Calculated properties

wurtzite GaN in P63mc, H_{i}–P_{N} complex, charge 0, spin 1/2, about Cs symmetry, nucleus: Ga with 3 N at 1.92 to 1.94 Å, 1 H at 2.09 Å and 1 P at 2.24 Å, 2.09 Å from the atom with the most spin by r2SCAN on HSE06 geometries (remark: this charge is never the stable one) => quadrupole coupling eQVzz/h of ⁶⁹Ga 16.8 MHz, net spin on the atom (in its Voronoi cell) 0.037 electrons
ZnGaInO4 in P2/m, Zn_{Ga}–Mg_{Zn} complex, Ga and Zn ordered in rows, charge 0, spin 1/2, about C1 symmetry, nucleus: Ga with 5 O at 1.88 to 2.00 Å, 1.94 Å from the atom with the most spin by HSE06 hybrid DFT => quadrupole coupling eQVzz/h of ⁶⁹Ga 23.9 MHz, field-gradient asymmetry η 0.01, net spin on the atom (in its Voronoi cell) -0.011 electrons, net s spin on the atom (in its PAW sphere) -0.004 electrons, net p spin on the atom (in its PAW sphere) -0.009 electrons, net d spin on the atom (in its PAW sphere) -0.001 electrons
monoclinic Ga2O3, N_{O}–F_{O} complex, charge +1, spin 1/2, on the O site with 3 Ga at a mean 1.91 Å and the O site with 3 Ga at a mean 1.87 Å, about C1 symmetry, nucleus: Ga with 1 N at 1.93 Å and 4 O at 1.94 to 2.08 Å, 1.93 Å from the atom with the most spin by r2SCAN on HSE06 geometries (remark: the sign means little, as η is near 1) => quadrupole coupling eQVzz/h of ⁶⁹Ga -37.6 MHz